{"formula": "Y2MnZrS6", "sg": "R3", "case": "neutral S vacancy (site 2 of 2), 30-atom cell", "xc": "DFT (r2SCAN)", "remark": "doubtful: the moment doesn't fit the electron count, so bands are partly filled on this k-mesh", "net spin magnetisation per cell [μB]": 14.27, "largest atomic spin magnetic moment [μB]": 4.411}